[rev-vdW-DF2] MoF6* → MoF5* + F* on Cl-precovered, Si-terminated Mo3Si(110) (7.4 Cl/nm²), surface cell area 1.35 nm² (remark: this method missed its lab check on clean surfaces' barriers; the layer rearranges into a higher form than its reference, and a lower one may exist; it binds differently on the clean surface): coverage-induced shift of the transition-state energy from its clean-surface value, both relative to the gas phase = 0.77 eV